Q: What does DFT (PBEsol) give for La_B in zinc-blende BP (charge q = 0, with off-site relaxation of La) (remark: from a small supercell, whose images affect the defect strongly; the force constants are rough)?
A: The La–P stretching force constant for the 2 nearest P atoms among the neighbors of La and of its initial site is 11.0 eV/Å², the stretching constant k(La–P) for the 3rd nearest P among atoms neighboring La or its starting site is 11.3 eV/Å², the La–B stretching force constant for the 2 nearest B atoms among the neighbors of La and of its initial site is 3.4 eV/Å² and the k_stretch(La–P) for the 4th closest P to La among those adjacent to it or to its initial site is 7.6 eV/Å².